Simulation summary

compound	case	theory	remark	computed energy gap (counting any defect levels) [eV]
tetragonal (P42/nmc) Hf0.5Zr0.5O2 with Sr on 3.12% of the cation sites and compensating vacancies on 1.56% of the O sites	stress-free, one quasi-random Zr16Hf15SrO63 cell	PBEsol	not checked against measurements	4.04
polar orthorhombic (Pca21) HfO₂ with Cd on 9.38% of the cation sites and compensating vacancies on 4.69% of the O sites	zero stress, one Hf₂₉Cd₃O₆₁ special quasirandom structure (SQS)	HSE06	not checked against measurements	4.52
antipolar Pbca HfO₂ doped with 50 cat.% Zr that successively fills adjacent cation planes perpendicular to the b axis of the polar phase	unstrained Hf₁₆Zr₁₆O₆₄ supercell	r²SCAN+rVV10	-	4.56
antipolar orthorhombic (Pbca) ZrO2 with Al on 6.25% of the cation sites and compensating vacancies on 1.56% of the O sites	clamped to the polar phase's (001) plane at +1% biaxial strain, in its own lowest orientation, one quasi-random Zr30Al2O63 cell	HSE06 on r²SCAN+rVV10 geometries	not checked against measurements	5.23
polar orthorhombic (Pca21) Hf₀.₅Zr₀.₅O₂ with Fe on 6.25% of the cation sites and compensating vacancies on 1.56% of the O sites	zero stress, one Hf₁₅Zr₁₅Fe₂O₆₃ special quasirandom structure (SQS)	r2SCAN	not checked against measurements	1.89
Si-doped antipolar orthorhombic Pbca ZrO₂ with 12.5% of the cation sites occupied by Si	zero stress, one Zr₂₈Si₄O₆₄ special quasirandom structure (SQS)	r²SCAN+rVV10	not checked against measurements	3.89
polar orthorhombic (Pca21) Hf₀.₅Zr₀.₅O₂ with Gd on 12.5% of the cation sites and compensating vacancies on 3.12% of the O sites	(001) film, εxx = εyy = +2%, single SQS cell (Hf₁₄Zr₁₄Gd₄O₆₂)	HSE06 on r²SCAN+rVV10 geometries	not checked against measurements; 4f levels left out	5.21
orthorhombic antipolar ZrO₂ (space group No. 61, Pbca) containing nickel on 9.38% of its cation sites and charge-balancing oxygen vacancies on 4.69% of its O sites	zero stress, one Zr₂₉Ni₃O₆₁ special quasirandom structure (SQS)	r²SCAN+rVV10	not checked against measurements	2.08